| Compound | Space group | System | Method | Calculated band gap [eV] |
|---|---|---|---|---|
| Ge7 Si3 Sn2 | P3m1 | [11̄00], [112̄0] shear strain component = +1.5% | r2SCAN | 0.00 |